Simulation summary

Compound, Symmetry, Case, Method, Remark, Result
Ru4Ni, Immm, -, GGA-PBEsol, -, density of electronic states g(E) within roughly 0.2 eV on either side of the Fermi level 0.966 states/eV per atom; shear modulus (VRH average) 176.8 GPa; polycrystalline Young's modulus (Hill) 447.0 GPa; Voigt-Reuss-Hill Poisson ratio ν_VRH 0.264; longitudinal sound speed in the polycrystalline material 6.790 km s⁻¹; transverse elastic wave velocity in the polycrystal 3.843 km s⁻¹
tetragonal diplatinum silicide, -, "silver on the silicon site, 1 of 8 replaced", HSE, -, density of electronic states g(E) within roughly 0.4 eV on either side of the Fermi level 0.183 states/eV per atom
TaSe2, P-6m2, "La substituting for Ta (site 2 of 3), 1 in 16", r2SCAN+D3(BJ), "doubtful: the cells may differ in a second way, such as a distortion that only some of them made, so their differences needn't come from the stated change", density of electronic states g(E) within roughly 0.4 eV on either side of the Fermi level 0.528 states/eV per atom
Ti4AgCu3Al4, Amm2, "neutral aluminum vacancy (next to 1 Ag, 2 Al, 3 Cu and 6 Ti), supercell size: 36 atoms, reference: pure elements", MACE-MPA-0 (machine-learned potential), -, E_f 2.2 eV